DFT results

cubic Ti7Si3 (titanium silicide) (Im-3m) | DFT-r2SCAN | formation energy -0.4 eV/atom
monoclinic Co3TiS5 (cobalt titanium sulfide) (P21/c), no spin | r2SCAN+rVV10 | formation energy -0.8 eV/atom
BeTe (F-43m) | DFT-r2SCAN | formation energy -0.5 eV/atom
VCu2Zn (P4/nmm) | DFT-r2SCAN | formation energy 0.0 eV/atom
orthorhombic intermetallic Ba4CuInBi4 (I222) | DFT-r2SCAN | formation energy -0.9 eV/atom
Na5Cd4ReO10 (C2/m) | r2SCAN+rVV10 | formation energy -1.6 eV/atom
C14H6N6Se (P-1) | r2SCAN+D4 | formation energy 0.2 eV/atom
Cr5Co7Ga4 (P-43m) | DFT-r2SCAN | formation energy 0.0 eV/atom
orthorhombic ZnHf2O5 (zinc hafnium oxide) (Pnma) | DFT-r2SCAN | formation energy -3.2 eV/atom
double perovskite MnNiLu2O6 | r2SCAN+U | formation energy -2.8 eV/atom
triclinic Ag3ZrNbS5 (silver zirconium niobium sulfide) (P-1) | r2SCAN+rVV10 | formation energy -0.9 eV/atom
tetragonal NiMnCrNbTi (P4mm) | DFT-r2SCAN | formation energy -0.1 eV/atom